Simulation summary

[r²SCAN+rVV10] Fe₄PdNi₇ [P1̄], V_Ni× defect (site 1 of 4), 24-atom simulation cell, with respect to the elemental phases (remark: doubtful: it includes the strain energy of another functional's geometry): formation enthalpy = 1.68 eV
[hybrid DFT (HSE06)] TiIrCoAl [P4mm], V_Ir× defect, 32-atom simulation cell, with respect to the elemental phases (remark: doubtful: it includes the strain energy of another functional's geometry): formation enthalpy = 1.65 eV
[DFT (r2SCAN)] In₅AlP₅As [Cm], Oᵢ× defect, 36-atom simulation cell, with respect to the elemental phases: formation enthalpy = -2.41 eV
[vdW-DF2] WMoSe3Te [P-6m2], neutral Se-on-W antisite, 48-atom cell, from the pure elements (remark: doubtful: it includes the strain energy of another functional's geometry): formation enthalpy = 4.92 eV